Simulation summary

At the SG4 level, V2Pd (space group C2/m, no. 12) shows a mean atomic volume of 13.5 Å^3/atom.